| Compound | Space group | System | Method | Remark | Result |
|---|---|---|---|---|---|
| alpha-quartz silica | P3221 | Zr_Si, charge -1, spin 1/2, about C2 symmetry, nucleus: O with 1 Si at 1.58 Å and 1 Zr at 2.00 Å, 2.0 Å from the atom with the most spin, mean of 2 alike | PBEsol on HSE06 geometries | a lower, rearranged state exists | isotropic hyperfine interaction with the oxygen-17 nucleus -6.04 MHz; ¹⁷O dipolar hyperfine coupling T (A∥ = a_iso + 2T) -3.56 MHz; nuclear quadrupole coupling constant of ¹⁷O -2.18 MHz; Voronoi atomic spin population ρ 0.050 electrons |
| a 4-layer stack of BN in Ab Bc Ab Ba stacking | - | sites lettered from the bottom, anions in capitals | HSE06 on r2SCAN+rVV10 geometries | not checked against measurements | valence-band maximum (VBM) energy referenced to the upper vacuum level, at a fraction 0.95 of the path from Γ to K -6.626 eV; contribution of layer 1 from the bottom to the valence band maximum 0.00 %; contribution of layer 2 from the bottom to the valence band maximum 1 %; contribution of layer 3 from the bottom to the valence band maximum 38 %; contribution of layer 4 from the bottom to the valence band maximum 61 %; M-point conduction-band minimum (CBM) measured from the upper-surface vacuum level -0.962 eV |
| a-InGaZnO4 cooled at a rate of 270 × 10¹² K/s | - | O atom (neighbours Ga at 1.85 Å (which has 4 O), In at 2.11 Å (5 O), In at 2.21 Å (6 O); 2.43 Å from the defect) at interstitial H (charge 0; as H on metal; nearest metals Zn at 1.7 Å, In at 2.1 Å, Ga at 2.7 Å, Zn at 2.8 Å and Ga at 3.0 Å) | LAK on r2SCAN geometries | a learned potential made the glass; the structure isn't a minimum in HSE06; this form is never the stable one in HSE06 | contact hyperfine parameter for O-17 -30.3 MHz; ¹⁷O hyperfine principal value (smallest in magnitude) -4.2 MHz; intermediate-magnitude principal component of the oxygen-17 hyperfine interaction -4.7 MHz; principal ¹⁷O HFCC (largest in magnitude) -81.8 MHz |
| SnO2 (P42/mnm) doped on the Sn site at an atomic ratio Ta/(Ta + Sn) = 3.12% (8.6×10²⁰ cm⁻³) | - | neutral dopants on a regular lattice, r2SCAN cell of the dopant-free crystal, SOC off | r²SCAN | not checked against measurements | carrier group velocity at the Fermi surface divided by that of the pristine host band, corrected for the array's zone folding 0.97; spectral weight of the unfolded band at the Fermi surface 97 %; Ta-derived fraction of the band at the Fermi level EF 0.5 %; projected weight of the undoped band on the atom to be replaced, at the Fermi surface 1.7 % |